Calculated properties

amorphous In-Ga-Zn-O (In:Ga:Zn = 2:1:1), In atom (bonded to 5 O; 3.91 Å from the defect) at interstitial H (charge -1; as a hydroxyl; nearest metals Zn at 2.1 Å, Zn at 2.3 Å, Ga at 2.3 Å, In at 2.7 Å and In at 3.0 Å)
functional: r2SCAN
remark: such values missed their lab check, which had only other elements; a learned potential made the glass; it may ionize in a larger cell; metals trap two of the electrons, and in HSE06 such forms are almost never as stable as charge +1
C_Q (e²qQ/h) of ¹¹⁵In: 220 MHz
η$_Q$: 0.68